[r2SCAN] Ti₃HfC₂S₂ [No. 156]: states at the Fermi level = 0.20 per eV per atom